DFT results

Q: What does GGA-PBEsol give for a (100)-oriented surface of iron bismuth fluoride (FeBi2F8) (space group C2/m) (9.3 Å film)?
A: The maximum spin magnetic moment on a single atom is 3.402 μB.

Task: estimate the r²SCAN result for Te_Sn in calcium tin oxide (CaSnO3) (space group R-3) (1 in 6).
Answer: lattice parameter along the a axis 5.556 angstrom, c-axis lattice parameter 15.23 angstrom, average of the 6 shortest interatomic distances from the doping site 2.183 angstrom and change in cell volume per atom 1.473 %

Task: estimate the PBEsol+DMFT result for a (100)-oriented film of intermetallic Y2Pd2In (about 8 Å thick, with Pt for the outermost Pd).
Answer: largest paramagnetic-state d-shell local moment at long times 0.022 μB, max. d-shell μ_inst 0.758 μB and quasi-particle mass in units of the bare band mass 1.002

Q: What does GGA-PBEsol give for intermetallic TaPd2Cu (space group P4/mmm)?
A: The enthalpy of formation is -0.27 eV per atom.